{"formula": "OH-terminated m-HfO2(-111) (terminal OH: 2.3 nm⁻², bridging OH: 2.3 nm⁻²)", "case": "surface Hf atom (bonded to 7 O; 1.8 Å below the adsorbate-free surface's top heavy atom) beside intact adsorbed HfCl4, coverage 0.76 per nm²", "xc": "PBEsol ΔSCF on r2SCAN+rVV10 geometries", "remark": "its lab check passed, but had no case like this; partly dissociated, with a bond stretched by over 18%; at best metastable, as a reacted form is lower; a bond of the surface opens; less sure for a transition metal in a compound", "hafnium 4f7/2 core-electron binding energy shift (ΔCEBE) from the same level in the substrate [eV]": -0.02}